Calculated properties

Crystal; Space group; Case; Functional; Remark; Result
Ag2 Al2 Ga4 Mg3; P-3m1; (0001) slab, 12.2 Å film; hybrid DFT (HSE06); -; near-Fermi-level density of states (DOS, window half-width ≈ 0.2 eV) 0.253 states/eV per atom
Co1 Cu2 Ni1; P-6m2; -; hybrid DFT (HSE06); doubtful: the cells may be in different spin or electronic states, so their differences needn't come from the stated change; "near-Fermi-level density of states (DOS, window half-width ≈ 0.2 eV) 0.314 states/eV per atom; spin polarisation near the Fermi level -31.61 %; largest atomic spin magnetic moment 2.056 μB"
PtGe2; -; (110) film, about 11 Å thick, with Pd for the outermost Pt; DFT (PBEsol); -; near-Fermi-level density of states (DOS, window half-width ≈ 0.2 eV) 0.359 states/eV per atom
Sc4PS4; I4/m; (110) surface, 17.3 Å film; DFT-LDA; -; near-Fermi-level density of states (DOS, window half-width ≈ 0.2 eV) 0.306 states/eV per atom
LaSnO; P4/nmm; (100) surface, 4.0 Å film; HSEsol; doubtful; near-Fermi-level density of states (DOS, window half-width ≈ 0.2 eV) 0.159 states/eV per atom
ordered Ta2W0.5Mo0.5; P4/mmm; (1 1 0) slab, 4.5 Å film; DFT (r2SCAN); doubtful; near-Fermi-level density of states (DOS, window half-width ≈ 0.2 eV) 1.116 states/eV per atom
Ca1 La2 Pd1 Pt2 Sn3; Amm2; (1 1 0) slab, 7.9 Å film; DFT (r2SCAN); doubtful; near-Fermi-level density of states (DOS, window half-width ≈ 0.2 eV) 0.508 states/eV per atom
C1 N1 Ta1 W1; P-6m2; (11-20) slab, 4.4 Å film; r²SCAN+SOC; -; near-Fermi-level density of states (DOS, window half-width ≈ 0.2 eV) 0.669 states/eV per atom
Sn (tin); P63/mmc; (0001) slab, 22.7 Å film, hydrogen-capped; DFT (r2SCAN); -; near-Fermi-level density of states (DOS, window half-width ≈ 0.2 eV) 0.019 states/eV per atom
Al2 Hf1 Ti2; -; (100)-oriented film, about 7 Å thick (on the ordered crystal's own axes), with Ga for the outermost Al; HSE12s; -; near-Fermi-level density of states (DOS, window half-width ≈ 0.2 eV) 0.747 states/eV per atom
Pd2 Sn2 Y1; P4/nmm; (1 0 0) slab, 8.8 Å film; DFT (PBEsol); -; near-Fermi-level density of states (DOS, window half-width ≈ 0.2 eV) 0.569 states/eV per atom
Au2 Hf1 Pd1; Pmmn; (0 0 1) slab, 10.0 Å film; HISS; -; near-Fermi-level density of states (DOS, window half-width ≈ 0.2 eV) 0.407 states/eV per atom
Zr8CN2; C2/m; (010) surface, 11.5 Å film; hybrid DFT (HSE06); -; near-Fermi-level density of states (DOS, window half-width ≈ 0.2 eV) 0.543 states/eV per atom
Ge3C; R-3m; -; hybrid DFT (HSE06); -; near-Fermi-level density of states (DOS, window half-width ≈ 0.2 eV) 0.059 states/eV per atom
Bi1 Hf1 Zr1; Pnma; (1 0 0) slab, 11.2 Å film; r²SCAN+SOC; -; near-Fermi-level density of states (DOS, window half-width ≈ 0.2 eV) 0.836 states/eV per atom
Ir1 Ti3; Fm-3m; (1 1 0) slab, 8.8 Å film; rev-vdW-DF2; -; near-Fermi-level density of states (DOS, window half-width ≈ 0.2 eV) 1.519 states/eV per atom